With DFT (r2SCAN), we obtain for an O atom (bonded to 2 In and 2 Ga; 2.98 Å from the defect) at interstitial H (charge +1; as a hydroxyl; nearest metals Ga at 2.4 Å, Ga at 2.5 Å, In at 2.7 Å, Ga at 2.8 Å and In at 3.5 Å) in low-density a-InGaZnO<sub>4</sub> model with ρ = 5.53 g·cm⁻³ (remark: such values missed their lab check; a learned potential made the glass) a quadrupole coupling C_Q of ¹⁷O of -3.02 MHz and a field-gradient asymmetry η of 0.39.